Calculated properties

According to r²SCAN on HSE06 geometries, the Sc$_{\mathrm{Ga}}$–Fe$_{\mathrm{Ga}}$ pair in gallium nitride (charge +1, spin 2, about C1 symmetry, nucleus: Ga with 4 N at 1.93 to 1.99 Å, 3.19 Å from the atom with the most spin) has an e²qQ/h for ⁶⁹Ga of 14.3 MHz and a N↑ − N↓ in the atom's Voronoi cell of 0.013 electrons.